Calculated properties

Compound & Symmetry & System & Theory & Remark & Result \\
\hline
m-hafnium dioxide & - & boron substitutional on hafnium (B$_{\mathrm{Hf}}$), overall spin moment 2 μB when the defect charge is +1, 1 μB when it is 0 & DD-r2SCAN & it has rearranged away from the named sites; the same atoms are lower as another defect; such values missed their lab check & vertical emission energy for radiative capture of an electron by the defect in charge state +1 4.22 eV \\
α-aluminium oxide & - & interstitial iridium atom (Ir$_{\mathrm{i}}$), total spin moment of 1 μB in the 0 charge state and 0 μB in the -1 charge state, with a metastable structure in the 0 charge state & r2SCAN & one charge is never the lowest (negative U); such energies were too low in their lab check & vertical emission energy for radiative capture of an electron by the defect in charge state 0 1.31 eV; vertical electron photoionization energy of the defect in charge state -1 4.53 eV; vertical transition energy for radiative hole capture, initial charge state -1 2.62 eV; vertical absorption energy for exciting a valence band electron to the defect at charge 0 5.84 eV \\
zinc-blende Si$_{0.5}$Ge$_{0.5}$ & - & interstitial boron atom (B$_{\mathrm{i}}$), alloy with ordered site occupancy, spin-only moment 1 μ_B at charge state 0, 0 μ_B at charge state -1, higher-energy metastable configuration at charge state 0 & HSE06 & one charge is never the lowest (negative U); such energies were too low in their lab check & vertical emission energy for radiative capture of an electron by the defect in charge state 0 0.29 eV; vertical electron photoionization energy of the defect in charge state -1 0.86 eV; vertical transition energy for radiative hole capture, initial charge state -1 0.24 eV; vertical absorption energy for exciting a valence band electron to the defect at charge 0 0.81 eV \\
beta-Ga2O3 & C2/m & Ag on Ga's site, on the Ga site with 6 O neighbours at a mean 2.00 Å, net spin 1 μB at charge +1 and 2 μB at charge 0 & HSE06 & such energies were too low in their lab check & vertical emission energy for radiative capture of an electron by the defect in charge state +1 2.12 eV; vertical electron photoionization energy of the defect in charge state 0 4.06 eV \\
4H-SiC & P63mc & Nb on Si's site, on the quasi-cubic site of Si, net spin 1 μB at charge 0 and 2 μB at charge -1 & HISS & such values missed their lab check & vertical emission energy for radiative capture of an electron by the defect in charge state 0 0.18 eV; vertical electron photoionization energy of the defect in charge state -1 0.95 eV; vertical transition energy for radiative hole capture, initial charge state -1 2.73 eV; vertical absorption energy for exciting a valence band electron to the defect at charge 0 3.50 eV \\
germanium-I & - & niobium substitutional (Nb$_{\mathrm{Ge}}$), overall spin moment 1 μB when the defect charge is 0, 2 μB when it is -1 & HISS & such values missed their lab check & vertical emission energy for radiative capture of an electron by the defect in charge state 0 0.76 eV; vertical electron photoionization energy of the defect in charge state -1 0.83 eV; vertical transition energy for radiative hole capture, initial charge state -1 0.23 eV; vertical absorption energy for exciting a valence band electron to the defect at charge 0 0.30 eV \\
diamond cubic elemental silicon & Fd-3m & interstitial scandium atom (Sc$_{\mathrm{i}}$), overall spin moment 2 μB when the defect charge is +1, 3 μB when it is 0 & HISS & the spin is unsure; such values missed their lab check & vertical emission energy for radiative capture of an electron by the defect in charge state +1 0.15 eV; vertical electron photoionization energy of the defect in charge state 0 0.27 eV; vertical transition energy for radiative hole capture, initial charge state 0 1.15 eV; vertical absorption energy for exciting a valence band electron to the defect at charge +1 1.26 eV \\
cubic yttrium(III) oxide & - & oxygen vacancy (V$_{\mathrm{O}}$), overall spin moment 0 μB when the defect charge is +2, 1 μB when it is +1 & HSE06 & the host also self-traps holes; such energies were too low in their lab check & vertical transition energy for radiative hole capture, initial charge state +1 2.03 eV; vertical absorption energy for exciting a valence band electron to the defect at charge +2 4.09 eV \\
rutile SnO2 & P42/mnm & W on Sn's site, net spin 0 μB at charge +2 and 1 μB at charge +1 & DD-r2SCAN & such values missed their lab check & vertical emission energy for radiative capture of an electron by the defect in charge state +2 0.60 eV; vertical electron photoionization energy of the defect in charge state +1 2.48 eV; vertical transition energy for radiative hole capture, initial charge state +1 1.51 eV; vertical absorption energy for exciting a valence band electron to the defect at charge +2 3.39 eV \\
monoclinic ZrO2 & P21/c & Rh on Zr's site, net spin 1 μB at charge -4 and 0 μB at charge -5, in a metastable form at charge -4 & HSE06 & one charge is never the lowest (negative U); it has rearranged away from the named sites; the host also self-traps holes; such energies were too low in their lab check & vertical transition energy for radiative hole capture, initial charge state -5 3.43 eV \\
wurtzite gallium(III) nitride & - & nitrogen vacancy (V$_{\mathrm{N}}$), overall spin moment 0 μB when the defect charge is +3, 1 μB when it is +2 & HISS & one charge is never the lowest (negative U); such values missed their lab check & vertical emission energy for radiative capture of an electron by the defect in charge state +3 2.13 eV; vertical electron photoionization energy of the defect in charge state +2 4.05 eV; vertical absorption energy for exciting a valence band electron to the defect at charge +3 1.93 eV \\
InGaZnO$_4$ (indium gallium zinc oxide) & P2/m & sulfur substitutional on oxygen (S$_{\mathrm{O}}$), cation-ordered structure, O site coordinated by 1 Ga + 3 In, average distance 2.15 Å, total magnetic moment 1 μB for q = +1 and 0 μB for q = 0, metastable configuration for q = +1 & DD-r2SCAN & one charge is never the lowest (negative U); such values missed their lab check & vertical emission energy for radiative capture of an electron by the defect in charge state +1 1.98 eV; vertical electron photoionization energy of the defect in charge state 0 3.87 eV; vertical transition energy for radiative hole capture, initial charge state 0 0.22 eV; vertical absorption energy for exciting a valence band electron to the defect at charge +1 2.11 eV \\
2H-aluminium nitride & - & germanium substitutional on nitrogen (Ge$_{\mathrm{N}}$), overall spin moment 3 μB when the defect charge is +2, 2 μB when it is +1 & r2SCAN & such energies were too low in their lab check & vertical emission energy for radiative capture of an electron by the defect in charge state +2 2.95 eV; vertical electron photoionization energy of the defect in charge state +1 4.37 eV; vertical transition energy for radiative hole capture, initial charge state +1 0.53 eV; vertical absorption energy for exciting a valence band electron to the defect at charge +2 1.95 eV \\
α-quartz SiO2 & P3221 & Mg on Si's site next to interstitial H, net spin 0 μB at charge +1 and 1 μB at charge 0, in a metastable form at charge +1 & HSE06 & it has rearranged away from the named sites; a lower electronic state was found; such energies were too low in their lab check & vertical emission energy for radiative capture of an electron by the defect in charge state +1 1.32 eV; vertical absorption energy for exciting a valence band electron to the defect at charge +1 6.50 eV \\
ordered Hf$_{0.5}$Zr$_{0.5}$O$_2$ & Pc & manganese substitutional on hafnium (Mn$_{\mathrm{Hf}}$), overall spin moment 3 μB when the defect charge is 0, 4 μB when it is -1 & HSE06 & the host also self-traps holes; such energies were too low in their lab check & vertical transition energy for radiative hole capture, initial charge state -1 0.51 eV; vertical absorption energy for exciting a valence band electron to the defect at charge 0 3.39 eV \\
β-Si3N4 & P63/m & Sb on N's site, on the N site with 3 Si neighbours at a mean 1.74 Å, net spin 1 μB at charge +3 and 0 μB at charge +2, in a metastable form at charge +2 & r2SCAN & it has rearranged away from the named sites; such energies were too low in their lab check & vertical emission energy for radiative capture of an electron by the defect in charge state +3 4.18 eV; vertical absorption energy for exciting a valence band electron to the defect at charge +3 0.81 eV \\